HSE06 run on Cr₂MoVN₄ (space group P3m1, No. 156), P3m1 ordered phase, 4% dissimilar pairs (remark: doubtful: it includes the strain energy of another functional's geometry) finished: ΔE relative to the P6̄m2 ordered structure (18% unlike pairs) = 33.48 meV atom⁻¹